{"compound": "interstitial H near the interface of SiO2 on Si0.75Ge0.25(001) strained to Si", "system": "0.6 Å into the amorphous SiO2 from interface 1, bonded to 1 Si at charge +1, bonded to 1 Si at charge -1", "method": "HSE06", "remark": "one site in one model; shallow levels aren't counted; includes a wider rearrangement of the stack; its rebonding leaves an atom further out short of a bond", "stable charge with the Fermi level at the VBM of Si0.75Ge0.25 [e]": 1, "stable charge with the Fermi level at the CBM of Si0.75Ge0.25 [e]": 0.00}
{"compound": "N on Si's site near the interface of pseudomorphic Si0.75Ge0.25 on Si(001)", "system": "7.2 Å into the Si from interface 1, at a site bonded to 4 Si", "method": "HSE06", "remark": "one site in one model; shallow levels aren't counted", "stable charge with the Fermi level at the VBM of Si0.75Ge0.25 [e]": 1, "stable charge with the Fermi level at the CBM of Si0.75Ge0.25 [e]": -1}
{"compound": "V_Ge near the interface of HfO2/SiO2 on Si0.75Ge0.25(001) strained to Si", "system": "7.3 Å deep in Si0.75Ge0.25, measured from interface 4 (lower (001) face of Si0.75Ge0.25 against SiO2), 1 Ge + 3 Si neighbours", "method": "HISS", "remark": "one site in one model; shallow levels aren't counted; a nearby site is lower; a lower state of another sort isn't counted; the defect moves or rebonds away from this site", "stable charge with the Fermi level at the VBM of Si0.75Ge0.25 [e]": 1, "stable charge with the Fermi level at the CBM of Si0.75Ge0.25 [e]": -2}